Computed values

Formula, Space group, Functional, Theoretical bandgap [eV]
Cs2Se, Fdd2, HSE06 hybrid DFT, 2.79